DFT results

When Mn on the Al site (next to 6 Al and 6 Co) in hexagonal intermetallic Co$_2$Al$_5$ (space group P6$_3$/mmc, hexagonal) (substitution level 1/20) is calculated with DFT-PBEsol, the electronic density of states near the Fermi level (within about 0.4 eV) is 0.352 states/eV per atom, the electron spin polarization in an energy window around E$_F$ is 3.12 %, the total spin magnetic moment of the cell is 3.226 μ_B and the largest single-site spin moment (m$_{max}$) is 2.531 μ_B.
When Sr2CuO3 (space group Immm) is calculated with DFT-HSE06, the electronic density of states near the Fermi level (within about 0.4 eV) is 0.098 states/eV per atom.